Li2CuPtO4 [P2/m] / r²SCAN+U / mean atomic volume 9.6 A^3/atom
CrFrTe2 [R3m, No. 160] / r²SCAN+rVV10 / mean atomic volume 32.9 A^3/atom
CsInO [Cmce] / r²SCAN+rVV10 / mean atomic volume 26.2 A^3/atom
Zn4Au2AgCa [R-3m, No. 166] / r²SCAN / mean atomic volume 18.3 A^3/atom
Sr5Ca2 [C2/c] / r²SCAN / mean atomic volume 52.6 A^3/atom
Rh5Ru4V4 [I4/m, No. 87] / r²SCAN / mean atomic volume 13.5 A^3/atom
WV8 [I4/mmm, No. 139] / r²SCAN / mean atomic volume 13.7 A^3/atom
BiSc2Sb [R-3m, No. 166] / r²SCAN+rVV10 / mean atomic volume 25.9 A^3/atom
Pt4Lu3 [R-3, No. 148] / r²SCAN / mean atomic volume 19.3 A^3/atom
Ni12NdB6 [Cmc21, No. 36] / r²SCAN / mean atomic volume 10.1 A^3/atom
LiCsAs [C2/m, No. 12] / r²SCAN+rVV10 / mean atomic volume 28.8 A^3/atom
Sn2Au9Sr [R-3m, No. 166] / r²SCAN / mean atomic volume 21.3 A^3/atom
BaSr5Ag [P21/m] / r²SCAN / mean atomic volume 51.1 A^3/atom
Co4Sr3Ge4 [I-43m, No. 217] / r²SCAN / mean atomic volume 19.1 A^3/atom
YPdIn3 [Pnma] / r²SCAN / mean atomic volume 22.9 A^3/atom
K2CsO [P-1, No. 2] / r²SCAN+rVV10 / mean atomic volume 43.2 A^3/atom
NbPt12In3 [P4/mmm] / r²SCAN / mean atomic volume 16.0 A^3/atom
ordered Rb0.5Na0.5TlBr4 [I-4, No. 82] / r²SCAN+rVV10 / mean atomic volume 34.0 A^3/atom
TiAg2SrS4 [I222, No. 23] / r²SCAN / mean atomic volume 22.9 A^3/atom
PtNiFe2 [P4/mmm, No. 123] / r²SCAN / mean atomic volume 12.6 A^3/atom
Cu6CaSi2 [P4/mmm, No. 123] / r²SCAN / mean atomic volume 14.1 A^3/atom
Re2PtBa4O12 [C2/m, No. 12] / r²SCAN / mean atomic volume 14.7 A^3/atom
Au3Cs8Cl4F [R-3m, No. 166] / r²SCAN+rVV10 / mean atomic volume 41.0 A^3/atom
CaRhGe2 [Cmcm] / r²SCAN / mean atomic volume 18.8 A^3/atom
BiSr2Ba2SbO [I4mm, No. 107] / r²SCAN+rVV10 / mean atomic volume 33.2 A^3/atom
SnHfO4 [I41/a, No. 88] / r²SCAN / mean atomic volume 11.3 A^3/atom
Ga2IrSr2 [C2/m, No. 12] / r²SCAN / mean atomic volume 25.6 A^3/atom
PtPd3Ge2 [Ibam, No. 72] / r²SCAN / mean atomic volume 15.7 A^3/atom
C16H11NO2 [P-1] / r²SCAN+rVV10 / mean atomic volume 9.6 A^3/atom
AcTiO2N [P21] / r²SCAN / mean atomic volume 12.9 A^3/atom
Rb2NpI2Cl4 [C2/m] / r²SCAN+rVV10 / mean atomic volume 35.7 A^3/atom
BaCaZnO3 [Cmcm] / r²SCAN / mean atomic volume 15.8 A^3/atom